Calculated properties

When BiRuS (P21/c) is calculated with r2SCAN+SOC, the r2SCAN-calculated gap including spin-orbit effects is 0.47 eV. We ran r2SCAN+SOC on Ge3S2Cl2 (C2/m) and found that its r2SCAN-calculated gap including spin-orbit effects is 1.07 eV.